First-principles data

We ran TASK on a silicon vacancy (V_Si) near the interface of SiO2 with (110)-oriented Si0.75Ge0.25 coherently strained to silicon (6.7 Å into Si0.75Ge0.25 from interface no. 1, site having 2 Ge and 2 Si atoms as bonding partners) (remark: one site in one model; the same calculation in HSE06 missed its lab check) and found that its (0/-1) charge transition level above the VBM of Si0.75Ge0.25 is 0.40 eV and its (-1/-2) charge transition level above the VBM of Si0.75Ge0.25 is 0.77 eV.